DFT results

Fe2NiPd (space group Cmmm), on the lattice of Fe2PtPd by PBEsol+SOC => density of states within about 0.2 eV of the Fermi level 0.766 states/eV per atom, largest spin moment on one atom 2.873 μB, largest orbital moment on one atom, in size 0.070 μB
Hf2RuRh (space group P4/mmm) by HSE06 => density of states within about 0.2 eV of the Fermi level 0.456 states/eV per atom, mean Fermi velocity 5.312 10⁵ m/s
Al2Sn2Se3S (space group Fmm2), -1.5% uniaxial strain along [010] by PBEsol => density of states within about 0.2 eV of the Fermi level 0.255 states/eV per atom, energy relative to the unstrained cell 0.450 meV/atom, uniaxial stress, positive in tension -0.462 GPa
TiPt6Pd (space group P4/mmm), +2% biaxial strain in the (001) plane by PBEsol => density of states within about 0.2 eV of the Fermi level 0.954 states/eV per atom, mean in-plane stress, positive in tension 5.403 GPa
C49-titanium disilicide, +4.5% uniaxial strain along [001] by r2SCAN+D3(BJ)-ATM => density of states within about 0.2 eV of the Fermi level 0.258 states/eV per atom, energy relative to the unstrained cell 24.09 meV/atom, uniaxial stress, positive in tension 12.07 GPa
LaPdHgGa2 (space group I-4m2) by PBEsol => density of states within about 0.2 eV of the Fermi level 0.629 states/eV per atom, shear modulus (Hill average) 31.09 GPa, Young's modulus (Hill average) 84.05 GPa, elastic constant C11 131.9 GPa, elastic constant C12 61.06 GPa, elastic constant C13 83.94 GPa
FeCo2Ga (space group Fm-3m), +1.5% uniaxial strain along [111] by PBEsol => density of states within about 0.2 eV of the Fermi level 0.289 states/eV per atom, mean Fermi velocity 5.885 10⁵ m/s, spin polarisation near the Fermi level 52.02 %, largest spin moment on one atom 2.770 μB, energy relative to the unstrained cell 2.710 meV/atom, uniaxial stress, positive in tension 5.028 GPa
DyAg3Ga2 (space group P6/mmm) by PBEsol+SOC (remark: doubtful) => density of states within about 0.2 eV of the Fermi level 1.357 states/eV per atom